Simulation summary

compound & system & method & remark & E(0/-2) − E$_{V}$, with E$_{V}$ of amorphous ZrO$_{2}$ [eV] \\
\hline
interstitial-type O defect near the boundary of non-crystalline ZrO$_{2}$ on non-crystalline Al$_{2}$O$_{3}$ & host a-ZrO$_{2}$, depth from interface 1: 5.3 Å, bonded neighbors: 3 Zr at q = +2, 3 Zr at q = -2 & DFT (r2SCAN) & one site in one model; not converged with the cell's size; its depth differs with its charge; the same calculation in HSE06 missed its lab check & 1.19 \\